BaGa2Se4 [Cccm] by r2SCAN+rVV10 => mean on site force constant (Ba) 62 N/m, mean on site force constant (Ga) 160 N/m, mean on site force constant (Se) 115 N/m
tetragonal BaTe2 [No. 140] by r2SCAN+rVV10 => mean on site force constant (Ba) 61 N/m, mean on site force constant (Te) 74 N/m
Ba2CaAg2S4 [C2/m] by r2SCAN+rVV10 => mean on site force constant (Ag) 53 N/m, mean on site force constant (Ba) 72 N/m, mean on site force constant (Ca) 76 N/m, mean on site force constant (S) 83 N/m
orthorhombic BaBAsS4 [No. 62] by r2SCAN+rVV10 => mean on site force constant (Ba) 65 N/m, mean on site force constant (B) 317 N/m, mean on site force constant (As) 174 N/m, mean on site force constant (S) 159 N/m
Ca5VN5 [Pbcm] by r²SCAN => mean on site force constant (Ca) 129 N/m, mean on site force constant (V) 584 N/m, mean on site force constant (N) 183 N/m
tetragonal SrTa2O6 [No. 123] by r²SCAN => mean on site force constant (Sr) 110 N/m, mean on site force constant (Ta) 483 N/m, mean on site force constant (O) 216 N/m
tetragonal HfTaVO6 [No. 102] by r2SCAN+U => mean on site force constant (Hf) 333 N/m, mean on site force constant (Ta) 429 N/m, mean on site force constant (V) 281 N/m, mean on site force constant (O) 216 N/m
tetragonal LaZn2PN4 [No. 121] by r²SCAN => mean on site force constant (La) 192 N/m, mean on site force constant (Zn) 148 N/m, mean on site force constant (P) 661 N/m, mean on site force constant (N) 289 N/m
orthorhombic NaBNH5 [No. 61] by r2SCAN+rVV10 => mean on site force constant (Na) 46 N/m, mean on site force constant (B) 487 N/m, mean on site force constant (N) 679 N/m, mean on site force constant (H) 188 N/m
triclinic BaAu2SnSeS3 [No. 1] by r2SCAN+rVV10 => mean on site force constant (Ba) 44 N/m, mean on site force constant (Au) 114 N/m, mean on site force constant (Sn) 212 N/m, mean on site force constant (Se) 125 N/m, mean on site force constant (S) 128 N/m
tetragonal K3Ta(O2)4 [No. 121] by r²SCAN => mean on site force constant (K) 43 N/m, mean on site force constant (Ta) 728 N/m, mean on site force constant (O) 222 N/m
gamma-BaP2O6 by r²SCAN => mean on site force constant (Ba) 94 N/m, mean on site force constant (P) 1017 N/m, mean on site force constant (O) 375 N/m